Computed values

Task: estimate the HSE06 result for Se on N's site in YAl3N4 (space group Cm) (an ordered alloy, on the 2a site with 4 Al neighbours at a mean 2.02 Å).
Answer: d$_{NN}$(Se–Al) at q = +1 2.42 Å and Δr(Se) from the lattice site, q = +1 0.13 Å